First-principles data

[hybrid DFT (HSE06)] Mo₂RhPt (space group Pmmm): density of states within about 0.2 eV of the Fermi energy = 0.519 states/eV per atom, mean magnitude of the group velocity on the Fermi surface = 5.627 10⁵ m/s
[WC] YZrGe (space group P4/nmm): density of states within about 0.2 eV of the Fermi energy = 0.892 states/eV per atom
[DFT (PBEsol)] NbPtAl2 (space group P4/mmm): density of states within about 0.2 eV of the Fermi energy = 0.467 states/eV per atom, mean magnitude of the group velocity on the Fermi surface = 4.324 10⁵ m/s, G_VRH = 54.08 GPa, Young's modulus (Voigt–Reuss–Hill average) = 147.2 GPa, C11 = 286.1 GPa, C12 = 75.20 GPa
[DFT (PBEsol)] Ti3Mo2 (space group R-3m), -1% biaxial strain in the (0001) plane: density of states within about 0.2 eV of the Fermi energy = 1.290 states/eV per atom, E(ε) − E(0) = 3.001 meV per atom, mean biaxial stress (tension positive) = -3.010 GPa
[rev-vdW-DF2] CaHfSb (space group P4/nmm): density of states within about 0.2 eV of the Fermi energy = 0.362 states/eV per atom
[BEEF-vdW] Pt7Cu (space group Fm-3m): density of states within about 0.2 eV of the Fermi energy = 1.365 states/eV per atom
[DFT (PBEsol)] Ru₄RhAg (space group P6̄m2): density of states within about 0.2 eV of the Fermi energy = 1.012 states/eV per atom, G_VRH = 118.3 GPa, Young's modulus (Voigt–Reuss–Hill average) = 309.2 GPa, C11 = 503.7 GPa, C12 = 189.6 GPa, C13 = 145.9 GPa
[HISS] lanthanum dicarbide (space group I4/mmm), in the EuC₂ lattice: density of states within about 0.2 eV of the Fermi energy = 0.289 states/eV per atom, mean magnitude of the group velocity on the Fermi surface = 8.782 10⁵ m/s
[DFT (PBEsol)] TiCu₂Ga (space group Fm3̄m), in the TiCu₂Al lattice: density of states within about 0.2 eV of the Fermi energy = 0.414 states/eV per atom, mean magnitude of the group velocity on the Fermi surface = 5.007 10⁵ m/s, ħω_p (directional average) = 4.712 eV, product of resistivity and electron mean free path, averaged over directions = 11.49 10⁻¹⁶ Ω m²
[DFT (r2SCAN)] Ti₄ZnSiC₂ (space group P6̄m2): density of states within about 0.2 eV of the Fermi energy = 0.433 states/eV per atom
[DFT (LDA)] MgNiO₂ (space group I4₁/amd), biaxial ε_∥ = -1%, (001) plane (remark: not the ground state): density of states within about 0.2 eV of the Fermi energy = 0.438 states/eV per atom, electron spin polarization in an energy window around E_F = 7.63 %, maximum spin magnetic moment on a single atom = 0.772 μ_B
[vdW-DF-C09] ordered Sn₀.₅Ge₀.₄Si₀.₁ (space group Imm2): density of states within about 0.2 eV of the Fermi energy = 0.085 states/eV per atom
[DFT (r2SCAN)] Nb₆V (space group C2/m): density of states within about 0.2 eV of the Fermi energy = 1.505 states/eV per atom
[DFT (LDA)] MgRh₂PdB (space group P4/mmm): density of states within about 0.2 eV of the Fermi energy = 0.873 states/eV per atom
[DFT (PBEsol)] NbSiAs (space group P4/nmm): density of states within about 0.2 eV of the Fermi energy = 0.197 states/eV per atom
[DFT (r2SCAN)] Cu₂SiSe₃ (space group Imm2), at 1 gigapascals: density of states within about 0.2 eV of the Fermi energy = 0.070 states/eV per atom
[hybrid DFT (HSE06)] CaLaPt₄ (space group F4̄3m): density of states within about 0.2 eV of the Fermi energy = 0.659 states/eV per atom
[TM] Ti2MoNi (space group P4/mmm): density of states within about 0.2 eV of the Fermi energy = 0.957 states/eV per atom
[DFT (LDA)] YTiPt (space group P4/nmm): density of states within about 0.2 eV of the Fermi energy = 0.996 states/eV per atom
[HSE12s] Y₄AsS₃ (space group I4/mmm): density of states within about 0.2 eV of the Fermi energy = 0.345 states/eV per atom
[WC] Nb₆PtAg (space group Pm3̄): density of states within about 0.2 eV of the Fermi energy = 1.207 states/eV per atom
[WC] Pt₂CuGa (space group I4/mmm): density of states within about 0.2 eV of the Fermi energy = 0.255 states/eV per atom, mean magnitude of the group velocity on the Fermi surface = 9.496 10⁵ m/s
[PBEsol+D3] CuSiAsSe (space group R3m): density of states within about 0.2 eV of the Fermi energy = 0.118 states/eV per atom
[DFT (r2SCAN)] Zn₂C (space group P6₃/mmc): density of states within about 0.2 eV of the Fermi energy = 0.337 states/eV per atom